DFT (PBEsol) gives monoclinic TiLa<sub>2</sub>SrO<sub>6</sub> (C2/m) a formation enthalpy of -3.29 eV per atom.
MACE-MPA-0 (machine-learned potential) predicts that LiSc2O3H (Immm) has an incompressibility of 141 GPa.
PBEsol+DMFT gives hexagonal Ni<sub>4</sub>SiAs<sub>3</sub> (P-6m2) a largest long-lived d-shell local moment in the paramagnetic state of 0.058 Bohr magnetons, a maximum instantaneous local moment of a d shell of 1.010 Bohr magnetons and a quasiparticle mass enhancement factor m*/m<sub>b</sub> of 1.167.
PBEsol+DMFT predicts that Mg2YFe2 (I4/mmm) has a largest long-lived d-shell local moment in the paramagnetic state of 1.772 Bohr magnetons, a maximum instantaneous local moment of a d shell of 2.272 Bohr magnetons and a quasiparticle mass enhancement factor m*/m<sub>b</sub> of 4.373.
DFT (PBEsol) predicts that Cs2PbCl2Br2 (I4/mmm) (remark: without LO-TO splitting) has a maximum zone-center phonon frequency (no LO-TO splitting) of 148 cm^-1.
SevenNet-0 (machine-learned potential) predicts that Pb3Sn2S3Se2 (R3m) (at 1 GPa) has a lowest optical phonon frequency at Γ (imaginary shown as negative) of -30.37 cm^-1.
DFT-LDA predicts that monoclinic CdBa<sub>2</sub>C<sub>3</sub>N<sub>6</sub> (C2/m) has a calculated energy gap of 2.40 eV.
HSE06 hybrid DFT gives Sr2PdSn3 (Cm) (remark: without LO-TO splitting) a maximum zone-center phonon frequency (no LO-TO splitting) of 149 cm^-1.
HISS gives Ba2SrLa3Ca6 (I4mm) (+3% biaxial strain in the (110) plane) a calculated energy gap of 0.00 eV.
MACE-MPA-0 (machine-learned potential) predicts that monoclinic Sn<sub>2</sub>Zn<sub>2</sub>Se<sub>3</sub>Te (Cm) has a formation enthalpy of -0.42 eV per atom.
DFT (PBEsol) predicts that tetragonal lutetium ruthenium silver carbide Lu2RuAgC (P4/mmm) has an elastic stiffness coefficient c<sub>33</sub> of 427.9 GPa, an elastic stiffness coefficient c<sub>44</sub> of 45.82 GPa, a polarization-averaged intraband plasma energy of 4.387 eV, a bare in-plane plasma frequency ω<sub>p</sub>,ab of 3.669 eV, a bare c-axis plasma frequency ω<sub>p</sub>,c of 5.551 eV and a ρ × λ (directional average) of 14.96 10⁻¹⁶ Ω m².
CAM-B3LYP predicts that B7N5P2 (I-4m2) (at 20 GPa) (remark: doubtful: the k-mesh, or the interpolation on it, may be too coarse) has a calculated minimum direct band gap of 7.334 eV.
HSE06+BSE gives trigonal Ta<sub>2</sub>SrBa<sub>3</sub>O<sub>9</sub> (P-3m1) (+2.4% isotropic strain within the (10-10) plane) a lowest direct exciton binding energy of 0.708 eV, a lowest bright exciton energy of 4.495 eV and a refractive index at 589 nm including excitonic effects of 2.125.
DFT-LDA predicts that rhombohedral Ca<sub>2</sub>Sr<sub>6</sub>N<sub>4</sub>Se (R3m) has a calculated energy gap of 0.28 eV.
CHGNet 0.3.0 (machine-learned potential) predicts that orthorhombic SnCSi (Imm2) (+2.4% isotropic strain within the (001) plane) has a lowest optical phonon frequency at Γ (imaginary shown as negative) of 82.35 cm^-1.
SG4 predicts that rhombohedral CdSiCl<sub>6</sub> (R-3) has a static dielectric constant of 12.4.